Calculated properties

When Cs6Au3H2Cl (C2/m, No. 12) is calculated with r²SCAN+rVV10, the electrons per atom (filled shells, Cl 3p) is 5.8 and the band centre from the valence band top (filled shells, Cl 3p) is -2.64 eV. When Mg2Co5NiB2 (P4/mbm, No. 127) is calculated with r2SCAN meta-GGA, the electrons per atom (filled shells, Co 3d) is 7.9, the band centre from the Fermi level (filled shells, Co 3d) is -2.07 eV, the electrons per atom (filled shells, Ni 3d) is 8.8, the band centre from the Fermi level (filled shells, Ni 3d) is -2.27 eV, the electrons per atom (filled shells, B 2p) is 2.9 and the band centre from the Fermi level (filled shells, B 2p) is -4.28 eV. We ran r2SCAN meta-GGA on Nb6FeAs2 (P-62m, No. 189) and found that its electrons per atom (filled shells, As 4p) is 3.5 and its band centre from the Fermi level (filled shells, As 4p) is -4.92 eV. When Mn2Sb3O5I3 (P-1, No. 2) is calculated with r²SCAN+U+rVV10, the electrons per atom (filled shells, O 2p) is 5.1, the band centre from the valence band top (filled shells, O 2p) is -4.28 eV, the electrons per atom (filled shells, I 5p) is 5.5 and the band centre from the valence band top (filled shells, I 5p) is -1.65 eV.